When a defect pair of a Mg dopant on a Si site and a Mg dopant on a Si site in 4H-SiC (4H polytype, charge -1, spin 3/2, on the hexagonal site of Si and the quasi-cubic site of Si, about C1 symmetry, nucleus: C with 2 Si at 1.80 Å and 2 Mg at 2.07 to 2.09 Å, with the most spin) is calculated with r2SCAN on HSE06 geometries (remark: in a test radical the isotropic part was over 25% off the all-electron value), the ¹³C Fermi contact term a is 31.3 MHz and the ¹³C anisotropic hyperfine parameter b (A∥ = a + 2b) is 17.7 MHz.

We ran DD-PBE0 on HSE06 geometries on a defect pair of Si at a substitutional site and a single vacancy in cubic diamond (C) (charge -1, spin 1/2, about C2h symmetry, nucleus: C with 4 C at 1.53 to 1.55 Å, 2.47 Å from the atom with the most spin, mean of 4 alike) and found that its ¹³C Fermi contact term a is 5.99 MHz, its ¹³C anisotropic hyperfine parameter b (A∥ = a + 2b) is 1.99 MHz and its Voronoi atomic spin population ρ is 0.013 electrons.